First-principles data

clean RuAl(110), reacted Ru(EtCp)2 (split into C14H17Ru (on Al and Ru) and H (on Ru)), coverage 1.00 per nm²
functional: r2SCAN on r2SCAN+rVV10 geometries
remark: other products may be lower
work function with the adsorbate: 3.24 eV

adsorbate-free Mo(110), intact adsorbed tBuCOOH, coverage 0.89 per nm²
functional: r2SCAN on r2SCAN+rVV10 geometries
work function with the adsorbate: 3.86 eV

adsorbate-free Cu(111), intact adsorbed 1,2,4-triazole, coverage 1.14 per nm²
functional: r2SCAN on r2SCAN+rVV10 geometries
work function with the adsorbate: 4.22 eV

bare CoSi2(111), ending in a Si-Co-Si trilayer, intact adsorbed MeOH, coverage 0.91 per nm²
functional: r2SCAN on r2SCAN+rVV10 geometries
work function with the adsorbate: 4.23 eV

adsorbate-free Ru(0001), adsorbed product of the step H2 → H* + H* (H2 dissociates at a bond to H), coverage 0.99 per nm²
functional: r2SCAN on r2SCAN+rVV10 geometries
remark: the product may have lower forms
work function with the adsorbate: 5.05 eV

bare Rh(111), intact adsorbed SiH(NMe2)3, coverage 1.01 per nm²
functional: r2SCAN on r2SCAN+rVV10 geometries
remark: partly dissociated, with a bond stretched by over 18%; at best metastable, as a reacted form is lower
work function with the adsorbate: 3.80 eV

clean c-TaN(100) with a distorted structure, intact adsorbed H2O, coverage 0.65 per nm²
functional: r2SCAN on r2SCAN+rVV10 geometries
remark: the thin slab distorts; the surface is metastable, as it has a lower form; at best metastable, as a reacted form is lower
work function with the adsorbate: 3.03 eV

adsorbate-free Co(0001), reacted AlMe3 (split into CH3Al (on Co) and 2 × CH3 (on Co)), coverage 1.19 per nm²
functional: r2SCAN on r2SCAN+rVV10 geometries
remark: other products may be lower
work function with the adsorbate: 4.02 eV

adsorbate-free Ir(111), intact adsorbed BCl3, coverage 0.98 per nm²
functional: r2SCAN on r2SCAN+rVV10 geometries
remark: at best metastable, as a reacted form is lower
work function with the adsorbate: 5.61 eV

clean NiAl(110), reacted COS (split into CO (on Ni) and S (on Al and Ni)), coverage 1.08 per nm²
functional: r2SCAN on r2SCAN+rVV10 geometries
remark: other products may be lower
work function with the adsorbate: 4.99 eV

adsorbate-free W(110), reacted MoCl5 (split into Cl2Mo (on W) and 3 × Cl (on W)), coverage 0.88 per nm²
functional: r2SCAN on r2SCAN+rVV10 geometries
remark: other products may be lower
work function with the adsorbate: 4.53 eV

pristine NiSi(010) in the Pnma setting with b as the smallest lattice parameter, intact adsorbed SiMe3(OMe), coverage 0.89 per nm²
functional: r2SCAN on r2SCAN+rVV10 geometries
remark: the thin slab distorts; the surface is metastable, as it has a lower form
work function with the adsorbate: 3.34 eV

clean TiN(100), intact adsorbed H2O, coverage 0.86 per nm²
functional: r2SCAN on r2SCAN+rVV10 geometries
work function with the adsorbate: 2.57 eV

bare C54-TiSi2(001), adsorbed atomic F, coverage 0.64 per nm²
functional: r2SCAN on r2SCAN+rVV10 geometries
remark: the thin slab distorts; the surface is metastable, as it has a lower form
work function with the adsorbate: 4.02 eV